DFT results

formula, system, method, remark, reaction energy of the ligand's uptake [eV]
surface-fluorinated monoclinic HfO2(-111) (F coverage: 18.3 atoms/nm²), "reaction Hf(acnac)2* + F* + Hacnac(g) → Hf(acnac)3* + HF(g) (acnac = 4-iminopent-2-en-2-olate) at a top Hf atom (originally bonded to 6 F; already out on the surface, 6.3 Å from its lattice site), rebuilt surface structure, A_cell = 1.31 nm²", rev-vdW-DF2//r2SCAN+rVV10, "not checked against measurements; crowded by its periodic images; includes a rearrangement of the surface; the surface has many rebuilt forms, and lower ones may exist; the surface is metastable, as it has a lower form", 0.59